Task: estimate the r2SCAN result for the neutral Mn self-interstitial in Mn5O8 (C2/m) (Mn-rich case, periodic cell with 26 atoms) (remark: doubtful: it includes the strain energy of another functional's geometry).
Answer: defect formation energy 0.59 eV